According to DFT (PBEsol), phosphorus vacancies in zincblende gallium phosphide (charge +1) (remark: a lower structure may have been missed; this charge state may not be the stable one) has a distance from the vacant site to Ga (the 2 nearest Ga) of 2.06 Å and a distance from the vacant site to Ga (the 3rd to 4th nearest Ga) of 2.63 Å. According to hybrid DFT (HSE06), oxygen vacancies in corundum-type gallium oxide (neutral) (remark: a lower structure may have been missed; this charge state may not be the stable one) has a distance from the vacant site to Ga (the nearest Ga) of 1.61 Å, a distance from the vacant site to Ga (the 2nd nearest Ga) of 1.65 Å and a distance from the vacant site to Ga (the 3rd to 4th nearest Ga) of 2.19 Å.